Task: estimate the HSE06 on r²SCAN geometries result for an O atom (bonded to 1 In and 2 Ga; 2.76 Å from the defect) at an O vacancy holding one H (charge +1; as H on metal; the missing O was bonded to 2 Ga and 1 Zn; nearest metals Ga at 1.9 Å, Zn at 2.7 Å, Ga at 3.1 Å, Zn at 3.2 Å and Ga at 3.3 Å) in a-InGaZnO4 (low density, 5.24 g/cc) (remark: such values missed their lab check; a learned potential made the glass).
Answer: ¹⁷O quadrupole coupling constant (C_Q) 4.56 MHz